DFT results

Within r²SCAN+rVV10, a neutral Ga atom on Al's site in clean Al-adatom-reconstructed AlN(0001)-2×2 (cell area 1.00 nm²) is found to have a mean length of the Ga atom's bonds to the host (in an adatom's place) of 2.49 Å, a mean length of the Ga atom's bonds to the host (in the top atomic layer (a site that bears an adatom)) of 2.15 Å, a mean length of the Ga atom's bonds to the host (in the top atomic layer (a threefold site)) of 1.94 Å, a mean length of the Ga atom's bonds to the host (in the third atomic layer) of 1.96 Å and a mean length of the Ga atom's bonds to the host (in the fifth atomic layer) of 1.95 Å. the aqueous cleavage of the Ge-H bond of GeH(GeH3)2-H (a cluster model of germanium) by OH⁻ (no further explicit waters, etchant at 1 mol/L, direct path with no adduct) was studied in ωB97M-V/SMD//B3LYP-D4 (remark: this method missed its lab check; with so few waters the separated reactants lie too high, so the etchant seems too reactive), where its E$_{el}$(reactant complex) − E$_{el}$(separated reactants) equals -7.6 kJ/mol, its relative electronic energy of the bond-cleaved intermediate with a new group on the central atom (separated reactants as zero) equals 48.0 kJ/mol, its electronic energy of the second transition state (hydrogen transfer) with respect to the isolated reactants equals 56.9 kJ/mol and its electronic energy of the post-reaction complex with respect to the separated reactants equals 2.2 kJ/mol. Within RPBE ΔSCF on r²SCAN+rVV10 geometries, a C atom (in C10H9Ru; bonded to H, 2 C and Ru, and to Ru of the surface) of the adsorbed product of the step RuCp2 → C10H9Ru* + H* (RuCp2 dissociates at a C-H bond of a ring) on Ru(0001) with a quarter monolayer of atomic oxygen adsorbed at hcp hollows in a (2×2) arrangement (θ = 0.99 nm⁻²) (remark: not checked against measurements; the product may have lower forms) is found to have an E$_{B}$(C 1s) + Φ(adsorbate-free surface) − E$_{B}$(C 1s, C bonded to H, 2 C and Ru in RuCp2 gas) of -0.61 eV. a free-standing (100) film of 4 cation layers cut from antipolar orthorhombic (Pbca) HfO2 (indexed on a 10.0 × 5.2 × 5.0 Å cell, bare) was studied in r²SCAN+rVV10 (remark: not checked against measurements; it may have no barrier to the lower form; only metastable), where its γ$_{surf}$ (mean of both faces) equals 2.36 J m⁻², its energy with respect to the bulk monoclinic (P21/c) phase equals 993.4 meV per cation, its excess energy over the most stable geometry identified for the same slab equals 143 meV per cation and its absolute difference in E$_{vac}$ between the top and bottom surfaces equals 0.00 eV. An O atom (bonded to 3 In and 1 Zn; 3.48 Å from the defect) at an O vacancy (charge +2; the missing O was bonded to 2 In and 1 Ga; nearest metals In at 2.2 Å, Ga at 2.9 Å, Zn at 3.2 Å, In at 3.4 Å and Ga at 3.8 Å) in In-Ga-Zn oxide (amorphous, 2:1:1 metal atomic ratio) was studied in DFT-r2SCAN (remark: not checked against measurements; a learned potential made the glass; without the cell's charged background, about 0.2 eV higher per unit of positive charge; with the core hole its sign may differ), where its initial-state contribution to the O 1s binding energy shift from the average over O atoms in the defect-free film equals 0.17 eV and its initial-state O 1s core-level shift (CLS) from the same atom's binding energy in the pristine structure equals -0.07 eV. Si$_{2}$H$_{6}$* + Br* → SiH$_{3}$SiH$_{2}$* + HBr* on the Si-terminated (10$\bar{1}$1) surface of hexagonal MoSi$_{2}$ was studied in harmonic transition-state theory on optB88-vdW//rev-vdW-DF2 (remark: the same calculation in rev-vdW-DF2 missed its lab check on barriers; the surface itself rearranges), where its log10 of the forward rate constant in s⁻¹ at 200 °C, per site at unit coverages equals -5.4, its log10 of the forward rate constant in s⁻¹ at 300 °C, per site at unit coverages equals -2.3 and its log10 of the forward rate constant in s⁻¹ at 400 °C, per site at unit coverages equals -0.2. Within LAK, Y2CH2 (P-3m1) (r2SCAN structure) (remark: its Fermi surface is small, so slight doping could change this greatly) is found to have a Fermi velocity averaged over the Fermi surface of 3.51 ×10⁵ m/s. Within HSE06 (partly with r²SCAN force constants) + T-matrix and Boltzmann transport, a substitutional H impurity at the N site in GaN (q = 0, H displaced into an interstitial–vacancy-like geometry, n$_{def}$ = 1 × 10²⁰ cm⁻³) (remark: the same calculation in r2SCAN missed its lab check; from a small supercell, whose images affect the defect strongly) is found to have a mean phonon-defect scattering rate at 1 THz (mass perturbation only) of 0.0014 ns⁻¹, a mean phonon-defect scattering rate at 1.5 THz (mass perturbation only) of 0.0070 ns⁻¹, a mean phonon-defect scattering rate at 2 THz (mass perturbation only) of 0.021 ns⁻¹, a mean phonon-defect scattering rate at 3 THz (mass perturbation only) of 0.098 ns⁻¹, a mean phonon-defect scattering rate at 4 THz (mass perturbation only) of 0.32 ns⁻¹ and a mean phonon-defect scattering rate at 6 THz (mass perturbation only) of 0.66 ns⁻¹. Within rev-vdW-DF2, Rh(111) with adsorbed CH$_{3}$N(CH$_{2}$)CH$_{3}$ is found to have a q$_{Bader}$(ads) of 0.03 e, a ΔWF on adsorption, 1.01 nm² per adsorbate of -1.11 eV and a highest harmonic wavenumber of the adsorbate of 3022 1/cm. Within scalar-relativistic r²SCAN, an isolated pair of neutral Mn and Ga atoms (lowest electronic state found, spin-unrestricted) is found to have a ⟨S**2⟩ at r = 2 Å of 6.85 and a ⟨S**2⟩ at r = 2.2 Å of 6.67. Within rev-vdW-DF2, loss of one F atom from adsorbed CF$_{2}$CCHC(CF$_{2}$)O to the surface, forming CFCCHC(CF$_{2}$)O* and F*, on Al-terminated CuAl$_{2}$(001) (θ phase) (remark: this method missed its lab check) is found to have an activation energy from the adsorbed reactant of 0.13 eV. The band of the O-H stretch of OH bonded to three Zn (3 modes per cell) at the reacting site before the step O-H* + MoO2Cl2 → O-MoO2Cl* + HCl on hydroxylated wurtzite ZnO(0001), with 5.6 bridging OH per nm² (1.1 nm² cell) was studied in rev-vdW-DF2 (remark: such values missed their lab check in r2SCAN+rVV10; the slab has an unscreened polarization field), where its intensity-weighted harmonic frequency ΣI_iω_i/ΣI_i equals 3668 1/cm. the reaction Mo(cyclo[C(CH2)CHCHCHCHCH])(PhMe)* → Mo(PhMe)* + cyclo[C(CH2)CHCHCHCHCH]* on Mo(110) was studied in rev-vdW-DF2 (remark: this method missed its lab check; the saddle has no imaginary mode on a rigid slab; the barrier may be far too high, as the path may not begin at the reactant's lowest pose), where its activation energy from the adsorbed reactant equals 1.46 eV. Randomly placed O atoms on N sites in HfN (Fm-3m) (12.0 per 100 lattice sites, or 24% of the N sites) was studied in LDA on PBEsol geometries, where its DOS at E$_{F}$ equals 0.30 states/(eV atom). An ordered monolayer of the aminosilane C22H49NSi (O-H* + R-SiMe2(NMe2) → O-SiMe2R* + HNMe2, R = octadecyl) on α-quartz SiO2(0001) with 9.7 geminal silanols per nm² (1.95 molecules per nm², 2 per cell) was studied in rev-vdW-DF2 (remark: this kind of calculation missed its lab check; such tilts were far too large), where its tail tilt ⟨θ⟩ from the surface normal equals 69.5 deg. Within r²SCAN with half a core hole, an O atom (neighbours Zn at 1.91 Å (which has 4 O), Zn at 1.96 Å (5 O), Zn at 1.99 Å (5 O), Zn at 2.07 Å (4 O)) in amorphous InGaZnO4 (defect-free, quenched sample 6, 1 eV broadening, energy scale calibrated to ZnO's measured peak) (remark: such values missed their lab check; a learned potential made the glass) is found to have a leading-edge position of the O K-edge XAS at σ$_{abs}$ = 0.25 Mb of 531.91 eV, a centre of gravity of the oxygen K-edge X-ray absorption spectrum over 528–548 eV of 538.96 eV, an energy of the 1st of 3 peaks in the oxygen K-edge X-ray absorption spectrum of 535.2 eV, a position of the 2nd of 3 oxygen K-edge absorption peaks of 539.9 eV and an O K-edge XANES peak position (peak 3 of 3) of 542.0 eV.